First-principles data

At the the learned potential PET-OMATPES, at its own relaxed structure and not DFT's level, Li3Ni4Zn2Al (R3m) shows a volume, as a learned potential alone relaxes it of 11.65 Å³ per atom, a formation energy, as a learned potential alone relaxes it of -0.236 eV per atom and an energy above rivals, as a learned potential alone relaxes it of 37 meV per atom.
At the a learned potential, which relaxed it where DFT didn't level, Zr2Sn (P63/mmc) shows a volume, as a learned potential alone relaxes it of 21.57 Å³ per atom, a formation energy, as a learned potential alone relaxes it of -0.563 eV per atom and an energy above rivals, as a learned potential alone relaxes it of 35 meV per atom.
According to a learned potential, which relaxed it where DFT didn't, Ba2InTeO6 (Fm-3m) has a volume, as a learned potential alone relaxes it of 14.51 Å³ per atom, a formation energy, as a learned potential alone relaxes it of -2.254 eV per atom and an energy above rivals, as a learned potential alone relaxes it of 80 meV per atom.
According to a learned potential, which relaxed it where DFT didn't, Ca3NiGe (C2/m, monoclinic) has a volume, as a learned potential alone relaxes it of 26.43 Å³ per atom, a formation energy, as a learned potential alone relaxes it of -0.350 eV per atom and an energy above rivals, as a learned potential alone relaxes it of 83 meV per atom.
According to a learned potential, which relaxed it where DFT didn't, Ca2Y5As5 (R3m, rhombohedral) has a volume, as a learned potential alone relaxes it of 27.75 Å³ per atom, a formation energy, as a learned potential alone relaxes it of -1.414 eV per atom and an energy above rivals, as a learned potential alone relaxes it of 66 meV per atom.
According to a learned potential, which relaxed it where DFT didn't, Na2CaPd2O4 (C2/m, monoclinic) has a volume, as a learned potential alone relaxes it of 12.88 Å³ per atom, a formation energy, as a learned potential alone relaxes it of -1.539 eV per atom and an energy above rivals, as a learned potential alone relaxes it of 50 meV per atom.
At the a learned potential, which relaxed it where DFT didn't level, Mg2BeB (P63/mmc) shows a volume, as a learned potential alone relaxes it of 14.61 Å³ per atom, a formation energy, as a learned potential alone relaxes it of 0.165 eV per atom and an energy above rivals, as a learned potential alone relaxes it of 227 meV per atom.
According to a learned potential, which relaxed it where DFT didn't, YOTeBr (P4/nmm) has a volume, as a learned potential alone relaxes it of 23.57 Å³ per atom, a formation energy, as a learned potential alone relaxes it of -2.419 eV per atom and an energy above rivals, as a learned potential alone relaxes it of 59 meV per atom.
According to a learned potential, which relaxed it where DFT didn't, Rb2MgTiO4 (Cmc21) has a volume, as a learned potential alone relaxes it of 18.10 Å³ per atom, a formation energy, as a learned potential alone relaxes it of -2.663 eV per atom and an energy above rivals, as a learned potential alone relaxes it of 83 meV per atom.
At the a learned potential, which relaxed it where DFT didn't level, MgZnMo3N5 (R3m, rhombohedral) shows a volume, as a learned potential alone relaxes it of 9.98 Å³ per atom, a formation energy, as a learned potential alone relaxes it of -0.568 eV per atom and an energy above rivals, as a learned potential alone relaxes it of 42 meV per atom.
According to the learned potential PET-MAD, at its own relaxed structure and not DFT's, CaBiO3 (R3, rhombohedral) has a volume, as a learned potential alone relaxes it of 14.93 Å³ per atom, a formation energy, as a learned potential alone relaxes it of -2.007 eV per atom and an energy above rivals, as a learned potential alone relaxes it of 9 meV per atom.
According to a learned potential, which relaxed it where DFT didn't, Lu2IrBF2 (Immm, orthorhombic) has a volume, as a learned potential alone relaxes it of 14.72 Å³ per atom, a formation energy, as a learned potential alone relaxes it of -2.209 eV per atom and an energy above rivals, as a learned potential alone relaxes it of 236 meV per atom.
According to a learned potential, which relaxed it where DFT didn't, TlTe (P4/mmm, tetragonal) has a volume, as a learned potential alone relaxes it of 31.03 Å³ per atom, a formation energy, as a learned potential alone relaxes it of -0.156 eV per atom and an energy above rivals, as a learned potential alone relaxes it of 71 meV per atom.
According to the learned potential PET-MAD, at its own relaxed structure and not DFT's, Sc2Pd2Bi (P-3m1, trigonal) has a volume, as a learned potential alone relaxes it of 20.58 Å³ per atom, a formation energy, as a learned potential alone relaxes it of -0.843 eV per atom and an energy above rivals, as a learned potential alone relaxes it of 84 meV per atom.
According to the learned potential PET-MAD, at its own relaxed structure and not DFT's, PdTa2Se4 (R-3m, rhombohedral) has a volume, as a learned potential alone relaxes it of 21.50 Å³ per atom, a formation energy, as a learned potential alone relaxes it of -0.718 eV per atom and an energy above rivals, as a learned potential alone relaxes it of 119 meV per atom.
At the a learned potential, which relaxed it where DFT didn't level, YIr3BeGa (P-6m2, hexagonal) shows a volume, as a learned potential alone relaxes it of 15.73 Å³ per atom, a formation energy, as a learned potential alone relaxes it of -0.642 eV per atom and an energy above rivals, as a learned potential alone relaxes it of 83 meV per atom.